First-principles data

| formula | symmetry | system | method | remark | result |
|---|---|---|---|---|---|
| monoclinic Zn5Pd6Fe (100) surface | #12 | 19.6 Å thick film | r2SCAN+rVV10 | - | density of states within about 0.2 eV of the Fermi energy 0.383 states/eV per atom; spin polarisation of the electronic states near the Fermi level -26.52 %; maximum atom-resolved spin moment 3.384 μB |
| Ca2Ir2In | - | (100) film, about 10 Å thick (on the ordered crystal's own axes), with Ba for the outermost Ca | DFT (r2SCAN) | - | density of states within about 0.2 eV of the Fermi energy 0.508 states/eV per atom |
| tetragonal Nb5Ta4Hf (101) surface | #123 | 12.9 Å thick film | rev-vdW-DF2 | - | density of states within about 0.2 eV of the Fermi energy 1.218 states/eV per atom |
| Ga3Pd2Mg2 | - | (001) slab, thickness: approx. 12 Å, indexing: ordered cell, substitution: Zn for outermost Ga | DFT (PBEsol) | doubtful | density of states within about 0.2 eV of the Fermi energy 0.339 states/eV per atom |
| CaY2Cu | P4/mmm | - | DFT-LDA | - | density of states within about 0.2 eV of the Fermi energy 1.312 states/eV per atom; mean carrier speed at the Fermi energy 2.171 10⁵ m/s |
| hexagonal Ga3Pd2Ca3Ge (10-10) surface | #189 | 18.8 Å thick film | DFT-LDA | - | density of states within about 0.2 eV of the Fermi energy 0.370 states/eV per atom |
| tetragonal Lu2MgGe2 (100) surface | #127 | 14.1 Å thick film | DFT (PBEsol) | - | density of states within about 0.2 eV of the Fermi energy 0.366 states/eV per atom |
| VNbCSn | P-6m2 | (11-20) surface, 6.3 Å film | DFT (r2SCAN) | - | density of states within about 0.2 eV of the Fermi energy 0.735 states/eV per atom |